First-principles data

crystal & space group & case & method & remark & result \\
\hline
interstitial H in amorphous In2O3 (in cells of 150 atoms) & - & defect charge -1, H bridging two In at 1.75 and 2.03 Å, H to nearest O 2.42 Å & r²SCAN & a learned potential made the glass; this method's wavenumbers just missed their lab check & highest hydrogen mode frequency, harmonic 1683 cm⁻¹; net Bader charge of H -0.38 e \\
reaction Sc(MeCp)3* → Sc(cyclo[C(CH2)CHCHCHCH])(MeCp)2* + H* on Al/Sc-terminated Al3Sc(111) precovered with 2.5 CH3CH(CH2)CH3 per nm² & - & surface cell area 2.03 nm² & r²SCAN+rVV10//rev-vdW-DF2 & the same calculation in rev-vdW-DF2 missed its lab check on clean surfaces' barriers; the surface itself rearranges; the layer rearranges into a higher form than its reference, and a lower one may exist & E$_{a}$ from the adsorbed reactant 1.44 eV; transition-state energy relative to that on the clean surface, both referenced to the gas phase 0.22 eV \\
zinc blende AlN with Ca on 25% of the cation sites and Sn on 25% of the cation sites & - & stress-free, one quasi-random Al24Ca12Sn12N48 cell & r²SCAN+rVV10 & - & unit-cell volume per cation site 26.24 Å^3 \\
m-zirconia & - & H–La defect pair (H$_\text{i}$–La$_\text{Zr}$), +1 charge state, S = 1/2, symmetry close to C1 & PBEsol on HSE06 geometries & a lower, rearranged state exists & summed spin population Σρ(H) 0.00 electrons; summed spin population Σρ(La) 0.03 electrons; summed spin population Σρ(O) 0.99 electrons; summed spin population Σρ(Zr) -0.02 electrons \\
pentatitanium trisilicide & P6$_{3}$/mcm & vanadium substituting for Si & RPBE on r²SCAN geometries & not checked against measurements & solution energy of V relative to bulk V and bulk Si 2.85 eV \\
reaction MoH2(EtCp)2* → MoH2(cyclo[C(CHCH3)CHCHCHCH])(EtCp)* + H* on Mo(110) precovered with 9.1 H per nm² & - & surface cell area 1.75 nm² & optB88-vdW//rev-vdW-DF2 & the same calculation in rev-vdW-DF2 missed its lab check on clean surfaces' barriers & transition-state energy relative to the gas-phase reactant -3.52 eV; transition-state energy relative to that on the clean surface, both referenced to the gas phase 0.72 eV \\
bare (0001)-oriented β-Si$_{3}$N$_{4}$ surface & - & band of the Si-C stretch of CH3 bonded to two Si (one mode per cell) at the reacting site after the step SiMe3(NMe2) → SiMe3* + NMe2*, cell area 1.5 nm² & r²SCAN+rVV10 & the product may have lower forms; less sure, as it couples to atoms that were held & share of the assigned vibration in the band 65 % \\
2H-MoTe2 & P63/mmc & interstitial Ru & r²SCAN+rVV10 with HSE06 band edges & a lower state may be missing; less sure for a partly filled d or f shell; a charge may not be stable & (+1/0) level relative to the valence band maximum 0.56 eV; (+1/0) level's depth below the conduction band minimum 0.63 eV; (0/-1) level relative to the valence band maximum 0.75 eV; (0/-1) level's depth below the conduction band minimum 0.44 eV; (-1/-2) level relative to the valence band maximum 1.17 eV; (-1/-2) level's depth below the conduction band minimum 0.02 eV \\
subsurface interstitial B under the Nb(110) surface & - & 1.6 B atoms/nm², most stable site up to 2.15 Å deep & rev-vdW-DF2 & - & smallest of the three boron vibration frequencies in the rigid-lattice approximation 525 cm⁻¹; middle of the three vibrational frequencies of B (host atoms fixed) 533 cm⁻¹; B vibrational frequency (highest of three modes, frozen lattice) 716 cm⁻¹ \\
OH-terminated α-cristobalite SiO$_{2}$(101), 4.9 single SiOH/nm² & - & reaction O-Si(OEt)3* → O-SiH(OEt)2* + MeCH=O (β-hydride elimination; following O-H* + Si(OEt)4 → O-Si(OEt)3* + EtOH; the grafted Si is bonded to one O of the surface), 1.63 nm² surface cell & HSE06-D3(BJ)//r²SCAN+rVV10 & not checked against measurements & activation barrier 3.32 eV; reverse activation barrier measured from the adsorbed final state 1.37 eV \\
gas-phase formation of MoO(CH$_{3}$O)$_{3}$Cl and HCl from MoO(CH$_{3}$O)$_{2}$Cl$_{2}$ and CH$_{3}$OH by protonolysis & - & - & PBE0-D3(BJ)//ωB97X-D3(BJ) & the same calculation in ωB97M-V missed its lab check on activation energies; the saddle lies below the separated products & ΔH‡ (298 K, singlet path, vs. separated reactants) -5.3 kJ/mol \\
silicon carbodiimide nitride & Aea2 & Sr substituting for Si (Sr$_\text{Si}$), each chemical potential set to the energy per atom of the pure element & r²SCAN with HSE06 band edges & not converged with the cell's size; not checked against measurements & defect formation energy at mid-gap 2.20 eV; ground-state defect charge for E$_{F}$ − E$_{V}$ = E$_{g}$/2 -2 e \\
amorphous In-Ga-Zn oxide (In:Ga:Zn = 2:1:3) & - & Zn atom (bonded to 4 O at 1.99 to 2.05 Å), defect-free, quenched sample 5 & HSE06 on r²SCAN geometries & such values missed their lab check; a learned potential made the glass & C_Q (e²qQ/h) of ⁶⁷Zn 17.4 MHz \\
CoSi$_{2}$(111) without adsorbates, its outer trilayer consisting of one Co plane between two Si planes & - & O atom (in O3Ru; bonded to Ru, and to Si of the surface; O-Ru 2.10 Å, O-surface Si 1.58 Å) of reacted RuO4 (split into O3Ru (on Co and Si) and O (on Co and Si)), surface concentration Γ = 0.91 nm⁻² & r²SCAN+rVV10 & other products may be lower & height h above the top non-H atom of the adsorbate-free slab 2.1 Å \\
hafnium oxide & Pca2$_{1}$ & Zr–Ta defect pair (Zr$_\text{Hf}$–Ta$_\text{Hf}$), charge 0, spin 1/2, about C1 symmetry, nucleus: Hf with 7 O at 2.04 to 2.25 Å, 3.52 Å from the atom with the most spin & r²SCAN on HSE06 geometries & hardly checked against measurements for such a metal; the electron may be partly the host's own; the isotropic part lacks core polarization & Hf-177 isotropic HFCC 9.91 MHz; axial part (A∥ − A$_{iso}$)/2 of the ¹⁷⁷Hf hyperfine tensor -0.30 MHz \\
zinc-blende GaAs & F-43m & Sn on Ga's site next to a vacancy of Ga, charge -1, spin 1/2, about C1 symmetry, nucleus: As with 3 Ga at 2.45 to 2.46 Å, with the most spin & r²SCAN on HSE06 geometries & probably depends on the cell's size; sensitive to the k-mesh; rough, as it's sensitive to the k-mesh & ⁷⁵As nuclear quadrupole coupling constant 56.6 MHz \\
galena (lead sulfide) & Fm$\bar{3}$m & interstitial As atom (As$_\text{i}$), under the most favourable growth conditions for the dopant, Δμ_As = 0 eV relative to the elemental phase & r²SCAN+rVV10 with HSE06 band edges & a lower state may be missing; the guest may have taken a host atom's site; not checked against measurements & energy of formation for net charge +3 with the electron chemical potential at the VBM 1.83 eV \\
amorphous indium gallium zinc oxide with an atomic ratio of In:Ga:Zn = 1:3:2 & - & O atom (bonded to 1 Ga and 3 Zn at 1.89 to 2.13 Å), no defects, quench #6 & r²SCAN & such values missed their lab check; a learned potential made the glass; the sign means little, as η is near 1 & ¹⁷O C_Q -2.70 MHz; quadrupolar asymmetry 0.92 \\
amorphous In-Zn-O with In:Zn = 1:2 & - & O atom (bonded to 1 In and 2 Zn; 3.73 Å from the defect) at an O vacancy holding one H (charge +1; as H on metal; the missing O was bonded to 5 Zn; nearest metals Zn at 1.9 Å, Zn at 2.0 Å, Zn at 2.1 Å, Zn at 2.4 Å and Zn at 2.5 Å) & LAK on r²SCAN geometries & such values missed their lab check; a learned potential made the glass & ¹⁷O C_Q 3.98 MHz \\
Si vacancy defect near the (001) Si/HfO$_{2}$ interface & - & 0.3 Å into the Si from interface 2, the lower (001) face of Si against HfO2, at a site bonded to 2 O + 2 Si & HSE06 & one site in one model; one charge is only metastable; the defect moves or rebonds away from this site; includes a wider rearrangement of the stack; this method missed its lab check & thermodynamic transition level ε(+1/0) relative to the valence band maximum of amorphous HfO$_{2}$ 1.92 eV; E$_{C}$ − E$_{t}$ (+1/0, a-HfO$_{2}$) 3.63 eV \\
amorphous indium gallium zinc oxide with an atomic ratio of In:Ga:Zn = 3:2:1 & - & O atom (bonded to 2 In and 1 Ga; 3.87 Å from the defect) at an O vacancy (charge 0; the missing O was bonded to 1 In and 2 Ga; nearest metals Ga at 1.5 Å, In at 1.9 Å, Ga at 2.2 Å, Ga at 3.4 Å and Ga at 3.5 Å) & HSE06 on r²SCAN geometries & such values missed their lab check; a learned potential made the glass & ¹⁷O C_Q 3.90 MHz \\
diamond cubic silicon & - & Sn–Se defect pair (Sn$_\text{Si}$–Se$_\text{Si}$), charge +1, spin 1/2, about C3v symmetry, nucleus: Si with 4 Si at 2.35 to 2.36 Å, 8.15 Å from the atom with the most spin, mean of 3 alike & HSE06 & probably depends on the cell's size; the isotropic part lacks core polarization & Si-29 contact hyperfine constant -9.17 MHz; silicon-29 dipolar hyperfine coupling constant (A∥ − A$_{iso}$)/2 -0.20 MHz \\
fluorinated monoclinic ZrO2(-111), with 18.0 F per nm² & - & reaction Zr(PEt3)2* + 4 F* → Zr vacancy + ZrF4(PEt3)2(g) at a top Zr atom (originally bonded to 6 F; already out on the surface, 6.4 Å from its lattice site), in a rebuilt form of the surface, 1.33 nm² cell & ωB97M-V//r²SCAN+rVV10 & not checked against measurements; crowded by its periodic images; the surface has many rebuilt forms, and lower ones may exist; the surface is metastable, as it has a lower form & ΔE$_{des}$ of the etch product 4.31 eV \\
GaN:Sc (P63mc, [Sc] = 2.7×10²¹ cm⁻³, 6.25% of Ga sites) & - & neutral dopants in a periodic supercell, undoped r2SCAN lattice parameters, without SOC & TASK on r²SCAN geometries & not checked against measurements & cell volume times rms matrix element of the dopant potential between conduction states separated by 0.61 Å⁻¹ and lying 1.21 eV from the band edge 12 eV Å³ \\
reaction of H$_{3}$PO$_{4}$ with Si(OSiH$_{3}$)F$_{2}$–OSiH$_{3}$ (model compound for SiO$_{2}$) that cleaves the Si–O linkage in aqueous solution & - & 1 M etchant, 3 more waters treated explicitly, associative channel & ωB97M-V/C-PCM//B3LYP-D4 & this method missed its lab check & ΔG(INT1, adduct) at 25 °C relative to separated reactants 29.6 kJ/mol; relative free energy of the second transition structure (H transfer) at 25 °C, with the sum of the isolated reactants set to zero 56.7 kJ/mol; relative Gibbs energy of intermediate 3 (adduct, 25 °C, separated reactants = 0) 56.9 kJ/mol \\
AlN(0001) with 0.75 F per top-layer Al atom & - & surface Al atom (bonded to 3 N and F; 1.8 Å below the adsorbate-free surface's top heavy atom; one of 2 alike) beside reacted HBr (split into Br (on Al) and H (on F)), surface concentration Γ = 1.00 nm⁻² & r²SCAN ΔSCF on r²SCAN+rVV10 geometries & its lab check passed, but had no case like this; the slab has an unscreened polarization field; the slab's own field lowers the top's lines by roughly 0.55 eV against the substrate's; other products may be lower & Al 2p3/2 binding energy shift relative to the substrate peak 0.96 eV; initial-state term of ΔE$_{B}$(Al 2p3/2) relative to the substrate line 0.68 eV \\
SiO2 on Si0.5Ge0.5(001) strained to Si & - & Si atom (bonded to 1 O at 1.66 Å, 1 Ge at 2.32 Å and 2 Si at 2.32 to 2.61 Å; 1.4 Å from the defect's centre; 0.9 Å into the Si0.5Ge0.5 from the interface) at an O vacancy (charge 0; 0.4 Å into the Si0.5Ge0.5 from the interface) in a stack & PBEsol ΔSCF on HSE06 geometries & atoms' shifts narrowly missed their lab check; one small model of the interface; the alloy is an ordered stand-in; the frozen core made Si's shifts 12% too large in test molecules & Si 2p core-level shift (CLS) referenced to the same atom in the defect-free cell -0.54 eV; Si 2p chemical shift due to initial-state effects, relative to the same atom in the defect-free system -0.05 eV; final-state contribution to the Si 2p core-level shift relative to the same atom without the defect -0.49 eV \\
bare InP(110) & - & reaction N2H4 → NHNH2* + H* (dissociative adsorption), 1.47 nm² cell & HSE06-D3(BJ)//r²SCAN+rVV10 & not checked against measurements & E$_{ads}$ of the unreacted molecule (negative = bound) -1.35 eV; reaction energy from separated reactants to product -0.62 eV; ΔE$_{rxn}$ from the separated reactants to the product, at the most favourable site found -0.70 eV \\
reaction Cu(Me-amd)* → Cu(CH3NC(CH3)NCH2)* + H* on Al-terminated θ-CuAl2(001) precovered with 2.7 CH3CH(CH2)CH3 per nm² & - & 1.46 nm² cell, Me-amd: N,N'-dimethylacetamidinate & RPBE//rev-vdW-DF2 & the surface itself rearranges; the layer rearranges into a higher form than its reference, and a lower one may exist; the search may have missed a lower arrangement of the layer & E$_{a}$ from the adsorbed reactant 1.45 eV; transition-state energy relative to the gas-phase reactant -1.03 eV; transition-state energy relative to that on the clean surface, both referenced to the gas phase 1.08 eV \\
(001)-oriented polar orthorhombic ZrO$_{2}$ (space group Pca2_1) between short-circuited (110)-oriented molybdenum electrodes & - & 8 cation planes thick, bcc Mo strained to fit the film, abrupt single-domain model, polarization counted from cubic fluorite, with 1/2 N added for each outermost cation at its top interface, polarized toward the top interface & r²SCAN+rVV10 & not checked against measurements & E$_{⊥}$ in the film (normal to the film plane, negative if opposing P) -3.0 MV/cm \\
perovskite BaZrO$_{3}$:Hf (6 Hf_Zr per 8 f.u.) & - & one quasi-random cell, stress-free, space group Pmma, pseudocubic axes a ≤ b ≤ c, single domain at 0 K and fixed strain & PBEsol & the same calculation in r2SCAN+rVV10 missed its lab check; its symmetry isn't settled & mean static dielectric constant ε$_{0}$ 45.6; zero-frequency relative permittivity along a 46.1; b-axis static dielectric constant 46.1; c-axis static dielectric constant 44.6 \\
o-phase Hf$_{0.5}$Zr$_{0.5}$O$_{2}$(100) on an amorphous SiO$_{2}$ layer & - & Si atom (bonded to 3 O at 1.63 to 1.70 Å and 1 Si at 2.40 Å; 1.3 Å from the defect's centre; 0.7 Å into the amorphous SiO2 from the interface) at an O vacancy (charge 0; 1.9 Å into the amorphous SiO2 from the interface) in a stack & HSE06 & one small model of the interface; the alloy is an ordered stand-in & IAO partial charge on Si in the ground state 1.29 e \\